Calculated properties

Within scalar-relativistic ωB97M-V, an isolated pair of neutral Co and Ni atoms (lowest electronic state found, relative to the separate atoms) (remark: not checked against measurements) is found to have an interaction energy (0.25 Å apart) of 8059.0 eV, an interaction energy (0.3 Å apart) of 5209.4 eV, an interaction energy (0.35 Å apart) of 3554.6 eV, an interaction energy (0.4 Å apart) of 2476.0 eV, an interaction energy (0.45 Å apart) of 1691.8 eV and an interaction energy (0.5 Å apart) of 1177.9 eV.

Within ωB97M-V//ωB97X-D3(BJ), the gas-phase ion-pair formation e⁻ + SnCl2(NMe2)2 → SnCl2(NMe2)⁻ + NMe2⁺ + e⁻ (remark: not checked against measurements; a ground state's spin is unsure; the ion is taken intact, though it has a lower isomer) is found to have a thermochemical threshold energy at 0 K of 7.83 eV.

Within ωB97M-V//ωB97X-D3(BJ), the gas-phase dissociative ionization e⁻ + InH(OEt) → In(OEt) + H⁺ + 2 e⁻ (remark: not checked against measurements) is found to have a thermochemical threshold energy at 0 K of 14.36 eV.

Within RPBE//rev-vdW-DF2, Ir(cyclo[C(CHCH3)CHCHCHCH])(cod) adsorbed on Ir(111) (cod: 1,5-cyclooctadiene) (remark: the same calculation in rev-vdW-DF2 missed its lab check) is found to have a formation energy (against Ir(s), CH4(g) and H2(g)) of 17.09 eV.

The C_O–Ta_Hf center in monoclinic HfO₂ [P2₁/c, No. 14] (charge +2, at a 3-fold site of O, C1 symmetry, local vibrational mode: the only one, mainly a stretch of O-C) was studied in DFT-r2SCAN, where its share of the mode's kinetic energy (on the defect's C) equals 0.68 and its share of the mode's kinetic energy (on an O 1.45 Å from the defect's C) equals 0.25.

Within HSE06-D3(BJ)//r2SCAN+rVV10, the etch step (*O)2SiF2 + CF4(g) → (*O)SiF3 + *OCF3 (CF4 breaking the Si-O back bond; once the site has reacted with 1 HF) on F/α-cristobalite SiO₂(101) at a coverage of 4.9 nm⁻² (computational cell spanning 1.63 nm² in the surface plane) is found to have a theoretical gap of the thin slab with its surface states (before the step) of 8.18 eV, a highest occupied level of the slab (before the step, relative to vacuum) of -10.2 eV, a lowest unoccupied level of the slab (before the step, relative to vacuum) of -2.02 eV, a theoretical gap of the thin slab with its surface states (at the transition state) of 3.62 eV and a theoretical gap of the thin slab with its surface states (with the products adsorbed) of 8.26 eV.

The jump of one host Al atom into a neighboring Al vacancy in Cu3Al [Pmmn] (4.19 Å jump with fractional vector -1, 0, 0, with the a axis shorter than b) was studied in r2SCAN + a wind-force scattering model (remark: this method missed its lab check), where its electron-wind coefficient K, the wind's effective charge times the resistivity (negative if pushed along the electron flow) (current along the jump) equals -30 μΩ cm.

Within ωB97M-V//ωB97X-D3(BJ), the gas-phase ion-pair formation e⁻ + MoCp2Br → MoCp2⁺ + Br⁻ + e⁻ (remark: not checked against measurements) is found to have a thermochemical threshold energy at 0 K of 5.51 eV.